DFT results

We ran r²SCAN on SrCa₂YPd (P4/mmm) and found that its quadrupole coupling size (Pd) is 216 MHz and its highest NQR line (Pd) is 64.8 MHz.